Calculated properties

Calculations on the reaction Si (adatom) + Al (top layer) → Si (top layer) + Al (adatom) (incorporation of an adatom) on adsorbate-free AlAs(110) (1.36 nm² slab cell) with r2SCAN+rVV10 yield a bond length averaged over the Si adatom's bonds to the host lattice of 2.48 Å and an average bond length between Si in the topmost layer and the host atoms of 2.45 Å.